{"formula": "TaNCl", "sg": "Pmmn, #59", "xc": "r2SCAN+rVV10, for the best-conducting or the mean polarisation", "threshold energy for interband transitions to give ε″ = 1 (most conductive or averaged polarisation) [eV]": 0.37, "lowest plasmon energy ħω_p (highest-conductivity or averaged polarization) [eV]": 3.06}
{"formula": "BiMgLi2", "sg": "Fm-3m, #225", "xc": "r2SCAN, for the best-conducting or the mean polarisation", "threshold energy for interband transitions to give ε″ = 1 (most conductive or averaged polarisation) [eV]": 1.30, "lowest plasmon energy ħω_p (highest-conductivity or averaged polarization) [eV]": 1.36}
{"formula": "YBr2", "sg": "I4/mmm, #139", "xc": "r2SCAN+rVV10, for the best-conducting or the mean polarisation", "threshold energy for interband transitions to give ε″ = 1 (most conductive or averaged polarisation) [eV]": 0.88, "lowest plasmon energy ħω_p (highest-conductivity or averaged polarization) [eV]": 2.37}
{"formula": "CaYS2", "sg": "R-3m", "xc": "r2SCAN, for the best-conducting or the mean polarisation", "threshold energy for interband transitions to give ε″ = 1 (most conductive or averaged polarisation) [eV]": 1.00, "lowest plasmon energy ħω_p (highest-conductivity or averaged polarization) [eV]": 2.22}
{"formula": "Li2BC", "sg": "R3m, #160", "xc": "r2SCAN+rVV10, for the best-conducting or the mean polarisation", "threshold energy for interband transitions to give ε″ = 1 (most conductive or averaged polarisation) [eV]": 2.94, "lowest plasmon energy ħω_p (highest-conductivity or averaged polarization) [eV]": 2.57}
{"formula": "AlBaSi", "sg": "P-6m2, #187", "xc": "r2SCAN, for the best-conducting or the mean polarisation", "threshold energy for interband transitions to give ε″ = 1 (most conductive or averaged polarisation) [eV]": 0.68, "lowest plasmon energy ħω_p (highest-conductivity or averaged polarization) [eV]": 11.22}
{"formula": "PtLi2P", "sg": "R3m, #160", "xc": "r2SCAN, for the best-conducting or the mean polarisation", "threshold energy for interband transitions to give ε″ = 1 (most conductive or averaged polarisation) [eV]": 0.79}
{"formula": "RbSe", "sg": "P63/m, #176", "xc": "r2SCAN, for the best-conducting or the mean polarisation", "threshold energy for interband transitions to give ε″ = 1 (most conductive or averaged polarisation) [eV]": 3.49, "lowest plasmon energy ħω_p (highest-conductivity or averaged polarization) [eV]": 1.87}
{"formula": "Li3H2", "sg": "R-3m, #166", "xc": "r2SCAN, for the best-conducting or the mean polarisation", "threshold energy for interband transitions to give ε″ = 1 (most conductive or averaged polarisation) [eV]": 2.81, "lowest plasmon energy ħω_p (highest-conductivity or averaged polarization) [eV]": 2.12}
{"formula": "BeTi2N3", "sg": "P63mc", "xc": "r2SCAN+rVV10, for the best-conducting or the mean polarisation", "threshold energy for interband transitions to give ε″ = 1 (most conductive or averaged polarisation) [eV]": 0.81, "lowest plasmon energy ħω_p (highest-conductivity or averaged polarization) [eV]": 11.79}
{"formula": "Ag3Cs2BH4", "sg": "R3m, #160", "xc": "r2SCAN+rVV10, for the best-conducting or the mean polarisation", "threshold energy for interband transitions to give ε″ = 1 (most conductive or averaged polarisation) [eV]": 0.44, "lowest plasmon energy ħω_p (highest-conductivity or averaged polarization) [eV]": 2.89}
{"formula": "ScNaI3", "sg": "P6322, #182", "xc": "r2SCAN+rVV10, for the best-conducting or the mean polarisation", "threshold energy for interband transitions to give ε″ = 1 (most conductive or averaged polarisation) [eV]": 0.37, "lowest plasmon energy ħω_p (highest-conductivity or averaged polarization) [eV]": 1.44}
{"formula": "GeP", "sg": "Fm-3m, #225", "case": "wavelength: 800, thickness: 10", "xc": "PBEsol, for the best-conducting or the mean polarisation", "threshold energy for interband transitions to give ε″ = 1 (most conductive or averaged polarisation) [eV]": 0.93}
{"formula": "LiLuI3", "sg": "P6322", "xc": "r2SCAN+rVV10, for the best-conducting or the mean polarisation", "threshold energy for interband transitions to give ε″ = 1 (most conductive or averaged polarisation) [eV]": 4.72, "lowest plasmon energy ħω_p (highest-conductivity or averaged polarization) [eV]": 1.77}
{"formula": "LuHCl", "sg": "P4/nmm, #129", "xc": "r2SCAN+rVV10, for the best-conducting or the mean polarisation", "threshold energy for interband transitions to give ε″ = 1 (most conductive or averaged polarisation) [eV]": 1.44, "lowest plasmon energy ħω_p (highest-conductivity or averaged polarization) [eV]": 1.24}
{"formula": "ZrBrCl2", "sg": "Cmcm, #63", "xc": "r2SCAN, for the best-conducting or the mean polarisation", "threshold energy for interband transitions to give ε″ = 1 (most conductive or averaged polarisation) [eV]": 0.40, "lowest plasmon energy ħω_p (highest-conductivity or averaged polarization) [eV]": 2.18}